Computed values

* Ba2TiSiO6 (Fm-3m): rigid-ion Morse (force field) volume per atom 12.1 Å³ per atom
* FeNi7 (Cmmm), +2.4% uniaxial strain along [001], other dimensions held: DFT-PBEsol density of states within about 0.2 eV of the Fermi energy 1.298 states/eV per atom, spin polarization near the Fermi level -72.92 %, maximum local spin moment 2.779 μ_B, total energy per atom referenced to zero strain 6.724 meV per atom, uniaxial stress (tension positive) 8.352 GPa